First-principles data

Crystal; System; Functional; Remark; Result
P-4m2 Si3Ge with 3.8×10²⁰ Sn atoms/cm³ occupying 3.12% of the Ge positions; non-SOC calculation, ordered alloy host at its undoped r2SCAN lattice constants, periodic neutral impurity array; DFT-r2SCAN; not checked against measurements; "conduction electron group velocity as a fraction of the undoped band's at the filling level for one electron per dopant atom, corrected for folding by the dopant superlattice 1; fraction of spectral weight remaining in the unfolded conduction band at the one-electron-per-dopant filling level 99 %; projection of the conduction band onto Sn atoms at the Fermi energy for one electron per dopant atom 1.3 %; wavefunction weight of the undoped conduction band on the replaced atom, at the nominal Fermi level for one electron per impurity atom 1.3 %"
amorphous indium gallium zinc oxide with an atomic ratio of In:Ga:Zn = 5:1:6; "O atom (bonded to 4 Zn; 2.75 Å from the defect) at interstitial H (charge -1; as H on metal; nearest metals Zn at 1.7 Å, Zn at 1.8 Å, Zn at 2.7 Å, Zn at 3.1 Å and Zn at 3.2 Å)"; HSE06 on r2SCAN geometries; "such values missed their lab check; a learned potential made the glass; usually not the lowest form at this charge"; ¹⁷O C_Q 1.27 MHz
hydroxylated α-Al2O3(0001), with 15.3 bridging OH per nm²; "C atom (in C12H27HfO3; bonded to O and 3 C; one of 3 alike) of the adsorbed product of the step O-H* + Hf(OtBu)4 → O-Hf(OtBu)3* + tBuOH, coverage 0.73 per nm²"; PBEsol ΔSCF on r2SCAN+rVV10 geometries; "not checked against measurements; the product may have lower forms"; core-level C 1s binding-energy shift (relative to C bonded to O and 3 C in gaseous Hf(OtBu)4) -1.26 eV
Cl-covered Si(100)-p(2×1) with all dimers doubly occupied (one Cl per dimer Si); "surface Si atom (bonded to Cl and 2 Si, and to O of the adsorbate; 1.9 Å below the adsorbate-free surface's top heavy atom; one of 2 alike) beside reacted H2O2 (split into H2O (with no bond to the surface) and O (on Si)), at a coverage of 0.85/nm²"; r2SCAN+rVV10; other products may be lower; "d(Si–Cl) 2.03 angstrom; d_min(Si–Si) 2.34 angstrom; longest Si–Si bond length 2.35 angstrom; r(Si_surf–O_ads) 1.63 angstrom"